At the r2SCAN shifted to the HSE06 gap level, GdTeO₃F in P2₁/m, #11 shows a long-wavelength index of refraction of 1.78, an ε_inf of 3.17, a real refractive index (589 nm) of 1.81, a Δn(λ → ∞) of 0.166, a birefringence value (Δn) at λ = 589 nm of 0.183 and an Abbe's number of 33.
According to r2SCAN, Ga₄Cu₆Ca in P-6m2, #187 has a Cu 3d electron count per atom (filled states) of 9.7, a centroid of the occupied Cu 3d PDOS (E_F = 0) of -3.38 eV, a Ga 4s electron count per atom (filled states) of 1.4, a centroid of the occupied Ga 4s PDOS (E_F = 0) of -6.63 eV, a Ga 4p electron count per atom (filled states) of 2.7 and a centroid of the occupied Ga 4p PDOS (E_F = 0) of -3.30 eV.